Simulation summary

Sc8P3Te4Se (R-3m, #166) by r2SCAN → free-carrier plasma energy without interband screening 3.02 eV, lowest bare plasma energy over all polarisations 1.82 eV, lowest plasmon energy 17.31 eV, solar absorptivity of the opaque material 60 %, luminous transmittance of a 10 nm thick film 47 %, width of the energy range where the principal components of Re ε differ in sign 0.42 eV
Eu3InP3 (Pnma) by r²SCAN+rVV10 → average Bader volume of Eu 20.9 Å^3, average Bader volume of In 20.1 Å^3, average Bader volume of P 31.4 Å^3
SrPd2PtAs (P4/nmm) by r2SCAN → absolute value of eQV_zz/h at the arsenic nucleus 13.0 MHz, highest nuclear quadrupole resonance frequency of arsenic 6.48 MHz
scandium magnesium silicide (ScMgSi) (I4/mmm, #139) by r2SCAN → average net Bader charge per Sc atom 1.51 e, average net Bader charge per Mg atom 1.46 e, average net Bader charge per Si atom -2.64 e
La9Ga4 (I4/m) by r2SCAN → imaginary dielectric function ε2 (interband only) at 0.5 eV 68, imaginary dielectric function ε2 (interband only) at 0.75 eV 46, imaginary dielectric function ε2 (interband only) at 1 eV 40, imaginary dielectric function ε2 (interband only) at 1.25 eV 37, imaginary dielectric function ε2 (interband only) at 1.5 eV 33, imaginary dielectric function ε2 (interband only) at 2 eV 26
Ti-Ni-Al compound TiNi3Al2 (P4/mmm, #123) by r2SCAN → V/N 12.3 Å3/atom
ytterbium copper germanide (YbCuGe) (P6_3/mmc, #194) by r2SCAN → B0 72 GPa
Li3Ce2USe6 (C2/m) by r2SCAN → magnitude of the spin contribution to the cerium magnetic moment in the presence of SOC 1.05 Bohr magnetons, magnitude of the spin contribution to the uranium magnetic moment in the presence of SOC 2.47 Bohr magnetons, total spin magnetic moment with spin-orbit coupling 4.87 μB per formula unit
Nb6InSn (Amm2) by r2SCAN → number of electrons in occupied 4d states per Nb atom 4.3, occupied Nb 4d band centre relative to EF -1.90 eV, number of electrons in occupied 5s states per In atom 1.0, occupied In 5s band centre relative to EF -6.57 eV, number of electrons in occupied 5p states per In atom 2.4, occupied In 5p band centre relative to EF -2.63 eV
iron titanium fluoride (FeTiF6) (Immm, #71) by r²SCAN+U shifted to the HSE06 gap → calculated onset–gap separation (E_onset − E_gap) 0.10 eV, photon energy hν at the 10 per micron onset of direct absorption 2.31 eV, coefficient of direct absorption for 589 nm light 0.00 per μm, maximum theoretical PV efficiency for a 0.5-micrometer-thick absorber (direct absorption only) 7.5 %
Ga2S3 (Cm) by r²SCAN+rVV10 → elastic stiffness C44 14.9 GPa, elastic stiffness C55 14.8 GPa, elastic stiffness C66 27.6 GPa, elastic stiffness C15 -1.8 GPa, elastic stiffness C25 -2.4 GPa, elastic stiffness C35 6.4 GPa
ZnHfN2 (I41/amd) by r2SCAN → G 102 GPa, Young's modulus 261 GPa, transverse contraction ratio 0.27, mass per unit volume 9.95 g/cm³, bulk modulus B 161 GPa, universal anisotropic index 1.7
Cs2PoBr4Cl2 (I4/mmm, #139) by r²SCAN+rVV10 → electron DOS effective mass 1.3 m_0, electron effective density of states (Nc) at 300 K 3.8e+19 cm⁻³, energy difference between the first and second conduction bands 0.92 eV, mh* 1.7 m_0, valence-band density-of-states effective mass 3.8 m_0, valence band effective density of states Nv at 300 K 1.9e+20 cm⁻³
lanthanum yttrium antimonide (La4YSb5) (I4/m, #87) by r²SCAN+rVV10 → number of electrons in occupied 5d states per La atom 2.0, number of electrons in occupied 4f states per La atom 0.2, occupied La 4f band centre relative to EF -1.21 eV, number of electrons in occupied 4d states per Y atom 1.8, number of electrons in occupied 5s states per Sb atom 1.5, occupied Sb 5s band centre relative to EF -8.56 eV
Rb6Br5F (C2/m, #12) by r²SCAN+rVV10 → valence-band separation Ev1 − Ev2 0.00 eV
Ti-Ta-Bi compound Ti6TaBi (Amm2, #38) by r2SCAN → E_form -0.04 eV atom⁻¹